DFT results

[rev-vdW-DF2] Si₂H₆* → SiH₃SiH₂* + H* on Co/Si-terminated CoSi(100) with 2.6 acac per nm², 1.56 nm² cell, acac: acetylacetonate: breaking Si-H bond distance at the TS = 2.62 angstrom, magnitude of the imaginary vibrational wavenumber at the saddle point, slab kept rigid = 457 1/cm, Q_ads^TS (Bader, net) = -0.32 e, change in forward activation energy on including zero-point energy = -0.02 eV
[rev-vdW-DF2] the reaction SiH4* → SiH3* + H* on Si-terminated MnP-type RhSi(011) (axes b < a < c) precovered with 8.8 Cl per nm², 1.58 nm² cell (remark: the saddle is mainly another motion than the bond's breaking): breaking Si-H bond distance at the TS = 1.49 angstrom, magnitude of the imaginary vibrational wavenumber at the saddle point, slab kept rigid = 104 1/cm, Q_ads^TS (Bader, net) = 0.15 e, change in forward activation energy on including zero-point energy = 0.02 eV
[rev-vdW-DF2] surface reaction SiH₃N(CH₃)₂(ad) → SiH₂N(CH₃)₂(ad) + H(ad) on the Si termination of C54-TiSi₂(111) in the presence of 8.8 preadsorbed Br atoms per nm², slab cell with a surface area of 1.36 nm² (remark: the layer has a lower arrangement that the search missed; the surface itself rearranges; the search may have missed a lower arrangement of the layer; may include a further rebuilding of the surface; the layer is metastable): breaking Si-H bond distance at the TS = 2.34 angstrom, magnitude of the imaginary vibrational wavenumber at the saddle point, slab kept rigid = 781 1/cm, Q_ads^TS (Bader, net) = -0.14 e, change in forward activation energy on including zero-point energy = -0.05 eV
[rev-vdW-DF2] SiHCl₃* dissociation into SiCl₃* and H* on the Si-terminated (112) surface of tetragonal WSi₂ with 6.4 preadsorbed Br atoms per nm², slab cell with a surface area of 1.24 nm² (remark: the layer has a lower arrangement that the search missed; the barrier may be too high, as the path starts above the reactants' lowest state; the surface itself rearranges; the layer rearranges into a higher form than its reference, and a lower one may exist): breaking Si-H bond distance at the TS = 1.68 angstrom, magnitude of the imaginary vibrational wavenumber at the saddle point, slab kept rigid = 259 1/cm, Q_ads^TS (Bader, net) = -0.28 e, change in forward activation energy on including zero-point energy = -0.10 eV
[rev-vdW-DF2] the reaction SiH3CH3* → SiH2CH3* + H* on Si-terminated NbSi2(10-12) precovered with 6.5 Br per nm², 1.53 nm² cell (remark: the surface itself rearranges): breaking Si-H bond distance at the TS = 2.29 angstrom, magnitude of the imaginary vibrational wavenumber at the saddle point, slab kept rigid = 278 1/cm, Q_ads^TS (Bader, net) = -0.64 e, change in forward activation energy on including zero-point energy = -0.09 eV
[rev-vdW-DF2] SiH₄* → SiH₃* + H* on Mo(321) precovered with 7.2 Cl/nm², slab cell with a surface area of 1.11 nm²: breaking Si-H bond distance at the TS = 1.89 angstrom, magnitude of the imaginary vibrational wavenumber at the saddle point, slab kept rigid = 298 1/cm, Q_ads^TS (Bader, net) = -0.41 e, change in forward activation energy on including zero-point energy = -0.04 eV
[rev-vdW-DF2] reaction SiH3Cl* → SiH2Cl* + H* on Si-terminated PtSi(011) (axes b < a < c) precovered with 3.8 CH3 per nm², slab cell with a surface area of 1.58 nm²: breaking Si-H bond distance at the TS = 1.64 angstrom, magnitude of the imaginary vibrational wavenumber at the saddle point, slab kept rigid = 89 1/cm, Q_ads^TS (Bader, net) = -0.27 e, change in forward activation energy on including zero-point energy = -0.07 eV
[rev-vdW-DF2] SiH(CH₃)₃* → Si(CH₃)₃* + H* on Ru(0001) precovered with 5.9 Cl/nm², slab cell with a surface area of 1.02 nm²: breaking Si-H bond distance at the TS = 1.75 angstrom, magnitude of the imaginary vibrational wavenumber at the saddle point, slab kept rigid = 70 1/cm, Q_ads^TS (Bader, net) = 0.12 e, change in forward activation energy on including zero-point energy = -0.03 eV
[rev-vdW-DF2] decomposition of surface-bound SiH₃ to surface-bound SiH₂ and hydrogen adatom on Pt(111) (remark: the saddle is mainly another motion than the bond's breaking): breaking Si-H bond distance at the TS = 1.50 angstrom, magnitude of the imaginary vibrational wavenumber at the saddle point, slab kept rigid = 45 1/cm, Q_ads^TS (Bader, net) = 0.57 e, change in forward activation energy on including zero-point energy = -0.01 eV
[rev-vdW-DF2] surface dissociation step SiH₃N(CH₃)₂* + * → SiH₂N(CH₃)₂* + H* on Co/Si-terminated CoSi₂(110) (remark: it probably has a faster way to split; DFT didn't follow the whole path): breaking Si-H bond distance at the TS = 1.52 angstrom, magnitude of the imaginary vibrational wavenumber at the saddle point, slab kept rigid = 37 1/cm, Q_ads^TS (Bader, net) = 0.06 e, change in forward activation energy on including zero-point energy = -0.02 eV
[rev-vdW-DF2] surface dissociation step SiHOCH(CH₃)₂* + * → SiOCH(CH₃)₂* + H* on Si/Ti-terminated Ti₅Si₃(0001) (remark: the program warned about an electronic state; the barrier may be too low, as DFT didn't follow the whole path): breaking Si-H bond distance at the TS = 2.05 angstrom, magnitude of the imaginary vibrational wavenumber at the saddle point, slab kept rigid = 158 1/cm, Q_ads^TS (Bader, net) = -1.12 e, change in forward activation energy on including zero-point energy = -0.07 eV
[rev-vdW-DF2] the reaction Si3H8* + F* → SiH3SiH2SiH2* + HF* on Si-terminated hexagonal MoSi2(10-11) (remark: the surface itself rearranges): breaking Si-H bond distance at the TS = 1.77 angstrom, H-F separation at the saddle point for the nascent bond = 1.28 angstrom, magnitude of the imaginary vibrational wavenumber at the saddle point, slab kept rigid = 883 1/cm, Q_ads^TS (Bader, net) = -0.49 e, change in forward activation energy on including zero-point energy = -0.10 eV